Calculations on C<sub>30</sub>H<sub>40</sub>N<sub>2</sub>O<sub>2</sub>S<sub>4</sub> (P-1, triclinic) with r2SCAN+rVV10 shifted to the HSE06 gap yield a refractive index n (λ = 589 nm) of 1.22. Calculations on Ba2TiO3F (P4/nmm) with r2SCAN+U shifted to the HSE06 gap yield a refractive index at 589 nm (E ⊥ c) of 2.10 and a c-axis refractive index at 589 nm of 2.20. Calculations on Cu<sub>5</sub>Na<sub>8</sub>O<sub>10</sub> (Cm, monoclinic) with r2SCAN shifted to the HSE06 gap yield a refractive index n (λ = 589 nm) of 2.40. With r2SCAN shifted to the HSE06 gap, we obtain for Ag<sub>3</sub>BiF<sub>7</sub> (Cm, monoclinic) a refractive index n (λ = 589 nm) of 1.38. With r2SCAN shifted to the HSE06 gap, we obtain for Ca<sub>4</sub>N<sub>4</sub>Ta (P-1, triclinic) a refractive index (589 nm, 9° from c) of 2.17, a real part of the refractive index at 589 nm with the electric field 32° off the a axis of 2.30 and a real part of the refractive index at 589 nm with the electric field 17° off the b axis of 2.38. With r2SCAN shifted to the HSE06 gap, we obtain for IO<sub>8</sub>PaS<sub>2</sub> (P-3m1, trigonal) a refractive index n (λ = 589 nm) of 2.16. With r2SCAN+U+rVV10 shifted to the HSE06 gap, we obtain for AuCl<sub>8</sub>Fe<sub>2</sub>Tl (P-1, triclinic) a refractive index (589 nm, 30° from c) of 2.05 and a refractive index (589 nm, 60° from c) of 2.14. With r2SCAN shifted to the HSE06 gap, we obtain for La<sub>2</sub>N<sub>4</sub>Pu (Pbam, orthorhombic) a refractive index n (λ = 589 nm) of 2.52. Calculations on Ir<sub>2</sub>O<sub>7</sub>Sr<sub>3</sub> (P2/c, monoclinic) with r2SCAN shifted to the HSE06 gap yield a refractive index n (λ = 589 nm) of 1.18. With r2SCAN+rVV10 shifted to the HSE06 gap, we obtain for CeNa<sub>2</sub>NdSe<sub>4</sub> (P2/m, monoclinic) a refractive index at 589 nm normal to the bc plane of 2.18, a b-axis refractive index at 589 nm of 2.31 and a c-axis refractive index at 589 nm of 2.32. Calculations on C<sub>28</sub>H<sub>22</sub>Br<sub>4</sub>O<sub>4</sub> (P-1, triclinic) with r2SCAN+rVV10 shifted to the HSE06 gap yield a refractive index n (λ = 589 nm) of 1.62. Calculations on Br<sub>6</sub>CrH<sub>2</sub> (C2/c, monoclinic) with r2SCAN+U+rVV10 shifted to the HSE06 gap yield a b-axis refractive index at 589 nm of 2.09, a refractive index (589 nm, 28° from c) of 2.17 and a real part of the refractive index at 589 nm with the electric field 16° off the a axis of 2.57. Calculations on ordered Hf<sub>0.5</sub>Ti<sub>0.5</sub>I<sub>3</sub> (C2/m, monoclinic) with r2SCAN+U+rVV10 shifted to the HSE06 gap yield a refractive index n (λ = 589 nm) of 2.27. Calculations on Br<sub>4</sub>LiSe (P-1, triclinic) with r2SCAN+rVV10 shifted to the HSE06 gap yield a refractive index n (λ = 589 nm) of 2.12. With r2SCAN+U shifted to the HSE06 gap, we obtain for O<sub>3</sub>VY (P2<sub>1</sub>/c, monoclinic) a b-axis refractive index at 589 nm of 2.17, a refractive index (589 nm, 3° from c) of 2.18 and a refractive index n for 589 nm light polarised nearly normal to the b–c plane of 2.35. Calculations on Cl<sub>2</sub>Cu<sub>2</sub>Te (P-1, triclinic) with r2SCAN+rVV10 shifted to the HSE06 gap yield a refractive index n (λ = 589 nm) of 2.48. Calculations on O<sub>6</sub>RbReU (Imm2, orthorhombic) with r2SCAN+U shifted to the HSE06 gap yield a refractive index n (λ = 589 nm) of 1.57. With r2SCAN+rVV10 shifted to the HSE06 gap, we obtain for C<sub>28</sub>H<sub>26</sub>N<sub>4</sub>S<sub>4</sub> (P-1, triclinic) a refractive index n (λ = 589 nm) of 1.21. With r2SCAN+U+rVV10 shifted to the HSE06 gap, we obtain for BaCl<sub>8</sub>Cu<sub>2</sub>Mn (C2/m, monoclinic) a refractive index n (λ = 589 nm) of 1.58. Calculations on Rb₂KF₆ (Amm2) with r2SCAN shifted to the HSE06 gap yield a refractive index for 589 nm light polarised parallel to the a-axis of 1.35, a b-axis refractive index at 589 nm of 1.98 and a c-axis refractive index at 589 nm of 1.35. With r2SCAN+rVV10 shifted to the HSE06 gap, we obtain for Br<sub>2</sub>Ce (R3m, rhombohedral) a refractive index at 589 nm (E ⊥ c) of 2.37 and a c-axis refractive index at 589 nm of 2.04. Calculations on Ag<sub>3</sub>F<sub>6</sub>Pd (Fmmm, orthorhombic) with r2SCAN shifted to the HSE06 gap yield a refractive index n (λ = 589 nm) of 2.53. With r2SCAN shifted to the HSE06 gap, we obtain for SrRuO3 (Cm) a refractive index n (λ = 589 nm) of 2.95. Calculations on RbAgPdCl6 (P312) with r2SCAN+rVV10 shifted to the HSE06 gap yield a refractive index n (λ = 589 nm) of 0.94 and an absorption coefficient at 589 nm from direct transitions of 3.8 per μm.